Simulation summary

When Pa2MoOs3Al8 [Cmcm, no. 63] is calculated with DFT (r2SCAN), the density ρ is 9.51 g/cc, the signed distance to the hull of all other phases (positive above) is 103 meV atom⁻¹, the energy of cohesion is 5.54 eV per atom and the electronic density of states at the Fermi level N(E_F) is 0.62 per eV per atom. When SrPt2Ge2 [I4/mmm] is calculated with DFT (r2SCAN), the density ρ is 10.30 g/cc, the signed distance to the hull of all other phases (positive above) is 68 meV atom⁻¹, the energy of cohesion is 4.97 eV per atom and the electronic density of states at the Fermi level N(E_F) is 0.49 per eV per atom. When YCo2BeSi [P4/mmm, no. 123] is calculated with DFT (r2SCAN), the density ρ is 5.84 g/cc, the signed distance to the hull of all other phases (positive above) is 69 meV atom⁻¹, the energy of cohesion is 4.84 eV per atom and the electronic density of states at the Fermi level N(E_F) is 0.44 per eV per atom. We ran r2SCAN+rVV10 on Sc2BC2 [I4/mmm, no. 139] and found that its density ρ is 3.52 g/cc, its signed distance to the hull of all other phases (positive above) is -21 meV atom⁻¹, its energy of cohesion is 6.75 eV per atom and its electronic density of states at the Fermi level N(E_F) is 0.34 per eV per atom.